Simulation summary

Compound, System, Functional, Remark, "log10 of the net rate per site in s⁻¹ at 150 °C, ignoring competing reactions", "log10 of the net rate per site in s⁻¹ at 250 °C, ignoring competing reactions", "log10 of the net rate per site in s⁻¹ at 350 °C, ignoring competing reactions"
bare TiN(100), "reaction Ru(tmm)(CO)3 → Ru(tmm)(CO)2* + CO* (Ru(tmm)(CO)3 = tricarbonyl(trimethylenemethane)ruthenium) at a full inhibitor layer of phenylphosphonic acid (bound by PhPO3H2 → PC6H6O3* + ½ H2; 4.5 per nm²), less one molecule per cell,, 1.78 nm² cell, gas at 10 Pa", transition-state theory on r2SCAN+rVV10, "not checked against measurements; a higher saddle may lie on the way; from a constrained structure, not a true saddle; with estimated vibrations", -27.2, -22.5, -19.2